Ru2Al3 (No. 139), vacancy-assisted indium migration, Ru-site substitutional–vacancy pair, vacancy also on the Ru site / optB86b-vdW on r2SCAN geometries (remark: not checked against measurements) / solute–vacancy binding enthalpy at 0 K (positive when the pair is bound) 0.35 eV
vanadium aluminum carbide (No. 194), vacancy-assisted molybdenum migration, Al-site substitutional–vacancy pair, vacancy also on the Al site / PBEsol on r2SCAN geometries (remark: not checked against measurements) / solute–vacancy binding enthalpy at 0 K (positive when the pair is bound) -0.03 eV
Mo3Si (Pm-3n), Rh migration by the vacancy mechanism, on Mo's site, paired with a vacancy of Mo / r²SCAN (remark: not checked against measurements) / solute–vacancy binding enthalpy at 0 K (positive when the pair is bound) 0.78 eV
iridium monosilicide (No. 62), vacancy-assisted gallium migration, substitutional on the Si site, paired with a Si vacancy, b < a < c setting / RPBE on r2SCAN geometries (remark: not checked against measurements) / solute–vacancy binding enthalpy at 0 K (positive when the pair is bound) 0.15 eV
palladium silicide (No. 189), vacancy-assisted potassium migration, Pd-site substitutional–vacancy pair, vacancy also on the Pd site / optB86b-vdW on r2SCAN geometries (remark: not checked against measurements; the host rearranges differently round the pair and the lone vacancy) / solute–vacancy binding enthalpy at 0 K (positive when the pair is bound) 0.56 eV
niobium carbide (No. 225), vacancy-assisted palladium migration, Nb-site substitutional–vacancy pair, vacancy also on the Nb site / optB86b-vdW on r2SCAN geometries (remark: not checked against measurements) / solute–vacancy binding enthalpy at 0 K (positive when the pair is bound) 0.10 eV
titanium disilicide (No. 63), vacancy-assisted manganese migration, on the Ti site, paired with a V_Ti, axes a < c < b / PBEsol on r2SCAN geometries (remark: not checked against measurements) / solute–vacancy binding enthalpy at 0 K (positive when the pair is bound) 0.04 eV
nickel disilicide (No. 225), vacancy-assisted cobalt migration, from substitutional Co on the Si sublattice plus an Si vacancy, the most stable pair having Co on an Ni site / optB86b-vdW on r2SCAN geometries (remark: not checked against measurements; the host rearranges differently round the pair and the lone vacancy) / solute–vacancy binding enthalpy at 0 K (positive when the pair is bound) 0.55 eV